Computed values

| Crystal | Symmetry | Theory | Remark | Alloy formation enthalpy from the Fm-3m parent compounds Ba6ZrS8 and Ba6ZrSe8 [meV per atom] |
|---|---|---|---|---|
| cubic Ba6ZrSe2S6 | #225 | revTPSS | doubtful: it includes the strain energy of another functional's geometry | 14.97 |